Q: What does r2SCAN+rVV10 give for ordered Sn<sub>0.5</sub>Si<sub>1.5</sub>O<sub>3</sub> (No. 146) (on the lattice of SnGe3O6)?
A: The effective mass of electrons is 1.56 m_e.

Task: estimate the DFT-r2SCAN result for Rb<sub>3</sub>KCu<sub>2</sub>Sb<sub>2</sub> (No. 6).
Answer: effective mass of electrons 0.46 m_e

Q: What does PBEsol+D3(BJ) give for InPS (No. 12)?
A: The effective mass of electrons is 0.23 m_e.

Task: estimate the DFT-HSE06 result for Na<sub>2</sub>SiAsP (No. 46).
Answer: effective mass of electrons 0.60 m_e

Task: estimate the GLLB-SC result for SnSeO (No. 144).
Answer: effective mass of electrons 0.32 m_e

Q: What does HISS+SOC give for C<sub>10</sub>H<sub>8</sub>I<sub>2</sub>N<sub>2</sub>Pt (No. 15) (remark: doubtful)?
A: The effective mass of electrons is 2.59 m_e.

Q: What does DFT-r2SCAN give for rhombohedral KNbO3 (R3m) (-3% biaxial strain in the (11-20) plane)?
A: The effective mass of electrons is 0.48 m_e.

Q: What does DFT-PBEsol give for Na3CaYTe4 (P-43m)?
A: The effective mass of electrons is 0.88 m_e.

Task: estimate the r2SCAN+D3(BJ) result for CI<sub>3</sub>F (No. 62) (at 6 GPa) (remark: doubtful).
Answer: effective mass of electrons 1.12 m_e

Q: What does DFT-r2SCAN give for trilead tetraoxide (No. 55) (at 9 GPa)?
A: The effective mass of electrons is 0.52 m_e.

Q: What does DFT-r2SCAN give for BeCaO<sub>2</sub> (No. 122)?
A: The effective mass of electrons is 3.06 m_e.

Task: estimate the mTASK result for CdCr2GeO6 (R3).
Answer: effective mass of electrons 1.15 m_e

Q: What does r2SCAN+D3(BJ) give for C<sub>11</sub>H<sub>24</sub>Cl<sub>6</sub>Al<sub>2</sub>Te<sub>2</sub> (No. 2) (remark: doubtful)?
A: The effective mass of electrons is 4.43 m_e.

Task: estimate the rVV10 result for beta-acetonitrile (ethanenitrile) (No. 36) (at 1 GPa).
Answer: effective mass of electrons 1.10 m_e

Task: estimate the WC result for Na<sub>2</sub>PtS<sub>2</sub> (No. 71) (remark: doubtful).
Answer: effective mass of electrons 0.40 m_e

Task: estimate the DFT-PBEsol result for K<sub>2</sub>HgSnS<sub>4</sub> (No. 5).
Answer: effective mass of electrons 0.33 m_e